First-principles data

According to PET-OMat-S (machine-learned potential), Sc₂TeSe₃ in P1, No. 1 has a bulk modulus of 34 GPa.

According to DFT (PBEsol), Ga₃In₂Ge in Pm, No. 6 has a density of states within about 0.4 eV of the Fermi level of 0.403 states/eV per atom.

At the PET-OMAD-S (machine-learned potential) level, In2Al3P3Sb2 in R3m shows a volume of 25.5 Å³/atom.

According to DFT (r2SCAN), ZrNbMo2Ge2 in P4mm has a volume of 16.9 Å³/atom.

According to hybrid DFT (HSE06), AgAl2O3I in Cm (remark: doubtful) has a calculated band gap of 0.30 eV.

At the AM05 level, HgPbSe2 in Pmc21 shows a volume of 33.2 Å³/atom.

When unstrained BaO (NaCl type, Fm-3m) is measured, the smallest direct gap is 3.98 eV (single crystal, 2 K, direct gap at X point). According to GLLB-SC, rocksalt BaO in Fm3̄m, No. 225 (+2.4% uniaxial strain along [001]) has a calculated smallest direct gap of 4.516 eV.

At the MACE-MPA-0 (machine-learned potential) level, Mg₅Se₃Te₂ in R3m, No. 160 shows a lowest optical phonon at the zone centre (negative if imaginary) of 27.30 cm⁻¹.